Simulation summary

Formula & Case & Functional & Remark & Result \\
\hline
the reaction HfCl4* + SiH3* → HfCl3* + SiH3Cl* on Si-terminated HfSi(210) (axes b < c < a) & - & rev-vdW-DF2 & this method missed its lab check & activation barrier from the separately adsorbed reactants 0.88 eV \\
reaction Ru(C$_2$H$_5$)Cl(CO)$_3$* + H* → RuCl(CO)$_3$* + C$_2$H$_6$* on the Al/Ru-terminated RuAl(110) surface & - & r2SCAN+rVV10//rev-vdW-DF2 & the same calculation in rev-vdW-DF2 missed its lab check; a ligand is bound by another atom than usual; the energy of spin polarization is rev-vdW-DF2's; may be too high, as its change with spin is borrowed; the slab's lower magnetic state isn't used & activation barrier from the separately adsorbed reactants 2.34 eV \\
reaction Ir(EtCp)(cod)* + O* → Ir(cyclo[CH2CH2CHCHCH2CHCHCH])(EtCp)* + OH* on Ir(100) & cod: 1,5-cyclooctadiene & rev-vdW-DF2 & this method missed its lab check & activation barrier from the separately adsorbed reactants 1.06 eV \\
reaction Hf(NH2)Cp2* + H* → Hf(NH2)(Cp)* + CpH* on Hf/N-terminated HfN(100) & - & rev-vdW-DF2 & this method missed its lab check; the saddle is only one stage's, and another may be higher; a lower path, on which other bonds change too, may exist; the barrier may be far too high, as the path may not begin at the reactant's lowest pose; DFT didn't follow the whole path & activation barrier from the separately adsorbed reactants 2.04 eV \\
reaction Ru(EtCp)(dmpd)* + O* → Ru(EtCp)* + CH3C(CH2)CHC(CH3)CH2O* on Ru(0001) precovered with 7.5 O per nm² & 1.59 nm² cell, dmpd: 2,4-dimethylpentadienyl & r2SCAN+rVV10//rev-vdW-DF2 & the same calculation in rev-vdW-DF2 missed its lab check on clean surfaces' barriers; the barrier may be too low, as DFT didn't follow the whole path; the path may rise further; only an estimate, as no saddle converged & activation barrier from the separately adsorbed reactants 3.25 eV \\
NH$_3$* + Cl* → NH$_2$* + HCl* over Si/Ti-terminated C54-TiSi$_2$(131), axes labelled so that a < b < c & - & RPBE//rev-vdW-DF2 & freeing the products takes more than this barrier; a reactant or product has no intact minimum & activation barrier from the separately adsorbed reactants 2.35 eV \\
Ta(CH$_3$)$_3$(NH)Cl$_2$_ad + H_ad → Ta(CH$_3$)$_2$(NH)Cl$_2$_ad + CH$_4$_ad on TaN(10$\bar{1}$1) (ε phase, N-terminated) & - & rev-vdW-DF2 & this method missed its lab check; the path may rise further; a lower path, on which other bonds change too, may exist; only an estimate, as no saddle converged & activation barrier from the separately adsorbed reactants 1.77 eV \\
surface step H$_2$O* + Cl* → HCl* + OH* on an Mo(110) slab carrying 8.9 preadsorbed Cl atoms per nm² & supercell area of 1.12 nm² & rev-vdW-DF2 & this method missed its lab check on clean surfaces' barriers; the layer rearranges into a higher form than its reference, and a lower one may exist & activation barrier from the separately adsorbed reactants 0.59 eV; reverse activation barrier from the separately adsorbed products 0.67 eV \\